C9H6FeO8 (space group P-1), at 0.5 GPa by DFT-LDA => calculated direct band gap 2.189 eV
Pb2TiSiO6 (space group P4/mmm) by MACE-MPA-0 (machine-learned potential) => elastic tensor component C<sub>44</sub> 114.9 GPa, isotropic Poisson ratio (VRH) 0.275, aggregate compressional wave velocity V<sub>P</sub> 6.054 km/s, aggregate shear-wave velocity V<sub>S</sub> 3.375 km/s, elastic Debye temperature θ<sub>D</sub> 493.2 K